Calculated properties

When In3Ni2 (P-3m1, No. 164) (+2% isotropic strain within the (0001) plane) is calculated with DFT (PBEsol), the density of states within about 0.2 eV of the Fermi energy is 0.363 states/eV per atom and the avg. in-plane stress (+ = tension) is 3.819 GPa.
When Au2LiRb (P4/mmm, No. 123) is calculated with DFT (r2SCAN), the density of states within about 0.2 eV of the Fermi energy is 0.172 states/eV per atom.
We ran DFT (PBEsol) on WHfN2 (P-6m2, No. 187) (constrained to the TiWN2 lattice) and found that its density of states within about 0.2 eV of the Fermi energy is 0.196 states/eV per atom and its Fermi-surface average of vF is 3.218 10⁵ m/s.
When Ba2HfRuO6 (Fm-3m) (+1.5% uniaxial strain along [001]) is calculated with DFT (PBEsol), the density of states within about 0.2 eV of the Fermi energy is 0.279 states/eV per atom, the spin polarization near the Fermi level is -92.31 %, the highest spin magnetic moment among all atomic sites is 1.360 μ_B, the E(ε) − E(0) is 2.751 meV per atom and the uniaxial stress σ (positive in tension) is 4.498 GPa.